{"formula": "tetragonal TaP", "sg": "I41md, tetragonal", "case": "unsupported 1.14-nm-thick nanosheet with (001) faces, made, 8 atomic planes, different top and bottom terminations (top: Ta), ordered array of 9 Cl adatoms per nm² on the upper surface, at 300 K, current flow in the poorer-conducting in-plane ⟨100⟩ direction", "xc": "PBEsol + non-self-consistent spin-orbit coupling on rescaled r²SCAN geometries", "remark": "not checked against measurements; for the clean film: functionals differ widely on its moments", "ballistic conductance ratio G/G_clean (same crystallographic direction)": 0.584}